With r2SCAN, we obtain for Pd2EuP2 [I4/mmm, No. 139] an electrons per atom (filled shells, Eu 5d) of 1.8, an electrons per atom (filled shells, Eu 4f) of 6.8, a band centre from the Fermi level (filled shells, Eu 4f) of -0.39 eV, an electrons per atom (filled shells, Pd 4d) of 9.2, a band centre from the Fermi level (filled shells, Pd 4d) of -3.56 eV and an electrons per atom (filled shells, P 3p) of 3.5.

With r2SCAN+rVV10, we obtain for C4H18CaCl2O8 [C2/c, No. 15] a field gradient Vzz (Ca) of -1.11 ×10²¹ V/m², a field gradient's asymmetry (Ca) of 0.75, a quadrupole coupling size (Ca) of 1.09 MHz, a highest NQR line (Ca) of 0.220 MHz, a field gradient Vzz (Cl) of -1.71 ×10²¹ V/m² and a field gradient's asymmetry (Cl) of 0.97.